Calculated properties

At the PBEsol level, CsPbSb (P6<sub>3</sub>mc) (remark: doubtful) shows an electron effective mass m* of 0.31 m₀. At the GW (G0W0@r²SCAN) level, Cs<sub>2</sub>H<sub>2</sub>STe (Pm) shows a theoretical bandgap energy of 5.00 eV. According to r2SCAN, 2H delafossite silver aluminate (+1.5% biaxial strain in the (11-20) plane, other dimensions held) has a frequency of the lowest Γ-point optical mode (negative values denote imaginary frequencies) of 55.68 cm-1, a mean high-frequency relative permittivity of 5.335 and a polarization-averaged long-wavelength refractive index of 2.310. According to HISS, AuCu<sub>4</sub>Zr (F-43m) has a frequency of the lowest Γ-point optical mode (negative values denote imaginary frequencies) of 107.8 cm-1. At the LDA level, MnZn3Te4 (P-42m) (remark: doubtful: it includes the strain energy of another functional's geometry) shows an E<sub>f</sub> of -0.20 eV per atom. At the r2SCAN level, NaMgBO3 (P-1) shows a static dielectric constant κ of 6.4. At the PET-MAD-S 1.6+D3(BJ) (machine-learned potential) level, Rb2GeF4Br2 (I4/mmm) (+1.5% biaxial strain in the (100) plane) shows an energy relative to the unstrained structure of 1.285 meV per atom and a ⟨σ<sub>∥</sub>⟩ (tension positive) of 0.554 GPa. According to BLYP, Ag2Pb2Se3 (C2/m) (remark: doubtful: it relaxed to a cell whose proportions differ from the given one's by over 8%) has a directionally averaged hole effective mass (harmonic mean) of 0.573 m₀.